Computed values

At the HSE06 level, a Si–Mg defect pair (Si(Hf)–Mg(Hf)) in ferroelectric orthorhombic hafnium dioxide (charge -1, spin 1/2, about C1 symmetry, nucleus: O with 1 Si at 1.75 Å and 1 Hf at 2.44 Å, with the most spin) (remark: this charge is never the stable one; the electron may be partly the host's own) shows a ¹⁷O A-tensor eigenvalue of smallest magnitude of 65.0 MHz, an intermediate-magnitude principal value of the ¹⁷O hyperfine tensor of 65.7 MHz, a ¹⁷O A-tensor eigenvalue of largest magnitude of -281 MHz and a core spin-polarisation contribution to A_iso(¹⁷O) of 98.9 MHz.